Simulation summary

| formula | symmetry | theory | result |
|---|---|---|---|
| NH4Al(BH4)4 | Fddd | r2SCAN+rVV10 | stiffness matrix element C11 17.4 GPa; stiffness matrix element C12 7.5 GPa; stiffness matrix element C13 9.9 GPa; stiffness matrix element C22 12.7 GPa; stiffness matrix element C23 13.9 GPa; stiffness matrix element C33 23.5 GPa |
| Sr2MnCrO6 | P4/mmm | r2SCAN+U | stiffness matrix element C11 349 GPa; stiffness matrix element C12 84.6 GPa; stiffness matrix element C13 129 GPa; stiffness matrix element C33 307 GPa; stiffness matrix element C44 132 GPa; stiffness matrix element C66 97.0 GPa |
| V2Si | Pnma | r2SCAN meta-GGA | stiffness matrix element C11 322 GPa; stiffness matrix element C12 143 GPa; stiffness matrix element C13 113 GPa; stiffness matrix element C22 347 GPa; stiffness matrix element C23 150 GPa; stiffness matrix element C33 346 GPa |
| Cs3CoCl7 | P21/c | r2SCAN+U+rVV10 | stiffness matrix element C44 12.0 GPa; stiffness matrix element C55 10.0 GPa; stiffness matrix element C66 9.2 GPa; stiffness matrix element C15 0.0 GPa; stiffness matrix element C25 -0.2 GPa; stiffness matrix element C35 0.1 GPa |
| Ga4Pd2CaSr | Amm2 | r2SCAN meta-GGA | stiffness matrix element C44 18.8 GPa; stiffness matrix element C55 18.2 GPa; stiffness matrix element C66 50.6 GPa |
| InCs4Br5 | I4 | r2SCAN+rVV10 | stiffness matrix element C11 25.8 GPa; stiffness matrix element C12 4.4 GPa; stiffness matrix element C13 4.0 GPa; stiffness matrix element C33 34.2 GPa; stiffness matrix element C44 1.9 GPa; stiffness matrix element C66 6.8 GPa |
| WTiP2 | Imm2 | r2SCAN meta-GGA | stiffness matrix element C44 122 GPa; stiffness matrix element C55 116 GPa; stiffness matrix element C66 190 GPa |
| Sn2CuPd5 | Pbam | r2SCAN meta-GGA | stiffness matrix element C44 57.0 GPa; stiffness matrix element C55 62.0 GPa; stiffness matrix element C66 33.9 GPa |
| C12H14Cl4CuF2N2 | P2_1/c | r2SCAN+rVV10 | stiffness matrix element C11 21.6 GPa; stiffness matrix element C12 9.0 GPa; stiffness matrix element C13 12.0 GPa; stiffness matrix element C22 18.3 GPa; stiffness matrix element C23 11.0 GPa; stiffness matrix element C33 24.2 GPa |
| Ir2Sm3Si2 | Cmcm | r2SCAN meta-GGA | stiffness matrix element C44 55.2 GPa; stiffness matrix element C55 67.6 GPa; stiffness matrix element C66 48.0 GPa |
| NiMg2SrF8 | Cmmm | r2SCAN+U | stiffness matrix element C44 14.6 GPa; stiffness matrix element C55 54.1 GPa; stiffness matrix element C66 14.8 GPa |
| In6Se7 | P2_1/m | r2SCAN+rVV10 | stiffness matrix element C46 0.7 GPa |
| Sn4Co2Y3 | C2/m | r2SCAN meta-GGA | stiffness matrix element C44 42.5 GPa; stiffness matrix element C55 32.8 GPa; stiffness matrix element C66 63.0 GPa; stiffness matrix element C15 -0.3 GPa; stiffness matrix element C25 11.4 GPa; stiffness matrix element C35 -13.4 GPa |
| GaSr4ON3 | Pbca | r2SCAN meta-GGA | stiffness matrix element C11 100 GPa; stiffness matrix element C12 46.1 GPa; stiffness matrix element C13 44.8 GPa; stiffness matrix element C22 127 GPa; stiffness matrix element C23 49.6 GPa; stiffness matrix element C33 128 GPa |
| DyNiIn2 | Cmcm | r2SCAN meta-GGA | stiffness matrix element C11 143 GPa; stiffness matrix element C12 57.0 GPa; stiffness matrix element C13 89.3 GPa; stiffness matrix element C22 141 GPa; stiffness matrix element C23 55.6 GPa; stiffness matrix element C33 133 GPa |
| Sr2PdAs2 | C2/m | r2SCAN+rVV10 | stiffness matrix element C11 96.5 GPa; stiffness matrix element C12 35.7 GPa; stiffness matrix element C13 42.4 GPa; stiffness matrix element C22 108 GPa; stiffness matrix element C23 41.1 GPa; stiffness matrix element C33 90.0 GPa |
| Y5MgRh4 | P4/mmm | r2SCAN meta-GGA | stiffness matrix element C11 133 GPa; stiffness matrix element C12 85.8 GPa; stiffness matrix element C13 58.9 GPa; stiffness matrix element C33 90.6 GPa; stiffness matrix element C44 35.4 GPa; stiffness matrix element C66 32.7 GPa |
| Ba2Co9O14 | R-3 | r2SCAN+U | stiffness matrix element C15 0.4 GPa |
| La2ReO5 | I4/m | r2SCAN meta-GGA | stiffness matrix element C16 -21.2 GPa |
| Rh5Mg3 | Cmmm | r2SCAN meta-GGA | stiffness matrix element C11 193 GPa; stiffness matrix element C12 127 GPa; stiffness matrix element C13 140 GPa; stiffness matrix element C22 254 GPa; stiffness matrix element C23 74.4 GPa; stiffness matrix element C33 246 GPa |
| GaCrTaC | P6_3mc | r2SCAN meta-GGA | stiffness matrix element C11 315 GPa; stiffness matrix element C12 96.0 GPa; stiffness matrix element C13 110 GPa; stiffness matrix element C33 270 GPa; stiffness matrix element C44 117 GPa |
| Sc2ON | C2/c | r2SCAN meta-GGA | stiffness matrix element C44 140 GPa; stiffness matrix element C55 139 GPa; stiffness matrix element C66 161 GPa; stiffness matrix element C15 -2.8 GPa; stiffness matrix element C25 0.4 GPa; stiffness matrix element C35 -3.1 GPa |
| Au5Mg3 | Cmmm | r2SCAN meta-GGA | stiffness matrix element C11 128 GPa; stiffness matrix element C12 111 GPa; stiffness matrix element C13 87.4 GPa; stiffness matrix element C22 139 GPa; stiffness matrix element C23 82.3 GPa; stiffness matrix element C33 133 GPa |
| PbNi3P4O14 | P2_1/c | r2SCAN+U | stiffness matrix element C44 59.3 GPa; stiffness matrix element C55 60.5 GPa; stiffness matrix element C66 59.0 GPa; stiffness matrix element C15 -4.9 GPa; stiffness matrix element C25 7.0 GPa; stiffness matrix element C35 7.3 GPa |